First-principles data

We ran PBEsol+D3 on a neutral Se vacancy in Cu2GeSeTe2 (Cmc21) (36-atom cell) and found that its calculated occupied-unoccupied gap is 0.000 eV.